Calculated properties

| Compound | Symmetry | Theory | Result |
|---|---|---|---|
| H10O8Se | P-421c | r2SCAN + spin-orbit coupling | SOC-induced valence-band spin splitting 7 meV; conduction-band spin splitting 0.00 meV |
| Mg3Ta2O8 | Cmce | r2SCAN + spin-orbit coupling | SOC-induced valence-band spin splitting 0.00 meV; valence-band spin-splitting constant 0.00 eV Å; conduction-band spin splitting 0.00 meV; conduction band spin splitting parameter α_c 0.00 eV Å |
| sodium thallium oxide Na5TlO4 | Pbca | r2SCAN + spin-orbit coupling | SOC-induced valence-band spin splitting 0.00 meV; valence-band spin-splitting constant 0.00 eV Å; conduction-band spin splitting 0.00 meV; conduction band spin splitting parameter α_c 0.00 eV Å |
| VO2F | Cc | r2SCAN + spin-orbit coupling | SOC-induced valence-band spin splitting 0.00 meV; conduction-band spin splitting 15 meV; conduction band spin splitting parameter α_c 0.07 eV Å |
| TaO3H | P1 | r2SCAN + spin-orbit coupling | SOC-induced valence-band spin splitting 0.00 meV; spin-orbit split-off energy of the conduction band 0.43 eV; conduction-band spin splitting 10 meV; conduction band spin splitting parameter α_c 0.17 eV Å |
| MoSrON2 | P1 | r2SCAN + spin-orbit coupling | SOC-induced valence-band spin splitting 0.00 meV; conduction-band spin splitting 5 meV |
| yttrium aluminum oxide Y4Al2O9 | P21/c | r2SCAN + spin-orbit coupling | SOC-induced valence-band spin splitting 0.00 meV; valence-band spin-splitting constant 0.00 eV Å; conduction-band spin splitting 0.00 meV; conduction band spin splitting parameter α_c 0.00 eV Å |
| Ta-Nb-Pt-Ga compound TaNbPt2Ga2 | Pm | r2SCAN + spin-orbit coupling | SOC-induced valence-band spin splitting 0.00 meV; valence-band spin-splitting constant 0.11 eV Å; conduction-band spin splitting 0.00 meV; conduction band spin splitting parameter α_c 0.09 eV Å |
| C10H4ClNO2S2 | Pnma | r2SCAN + spin-orbit coupling | SOC-induced valence-band spin splitting 0.00 meV; valence-band spin-splitting constant 0.00 eV Å; conduction-band spin splitting 0.00 meV; conduction band spin splitting parameter α_c 0.00 eV Å |
| (H3O)4(SO4)2·9H2O | Cm | r2SCAN + spin-orbit coupling | SOC-induced valence-band spin splitting 0.00 meV; conduction-band spin splitting 0.00 meV |
| PdSiS | Pca21 | r2SCAN + spin-orbit coupling | SOC-induced valence-band spin splitting 5 meV; conduction-band spin splitting 26 meV |
| K3LiAs2O7 | C2221 | r2SCAN + spin-orbit coupling | SOC-induced valence-band spin splitting 4 meV; conduction-band spin splitting 0.00 meV |
| C24H12B2N4S4 | P-1 | r2SCAN + spin-orbit coupling | SOC-induced valence-band spin splitting 0.00 meV; valence-band spin-splitting constant 0.00 eV Å; conduction-band spin splitting 0.00 meV; conduction band spin splitting parameter α_c 0.00 eV Å |
| radium beryllium oxide RaBe3O4 | P-62c | r2SCAN + spin-orbit coupling | SOC-induced valence-band spin splitting 0.00 meV; conduction-band spin splitting 0.00 meV |
| rubidium sodium silver arsenide RbNaAgAs | P21/m | r2SCAN + spin-orbit coupling | SOC-induced valence-band spin splitting 0.00 meV; valence-band spin-splitting constant 0.00 eV Å; conduction-band spin splitting 0.00 meV; conduction band spin splitting parameter α_c 0.00 eV Å |
| Ba4In2Te2Se5 | P4/mbm | r2SCAN + spin-orbit coupling | SOC-induced valence-band spin splitting 0.00 meV; valence-band spin-splitting constant 0.00 eV Å; conduction-band spin splitting 0.00 meV; conduction band spin splitting parameter α_c 0.00 eV Å |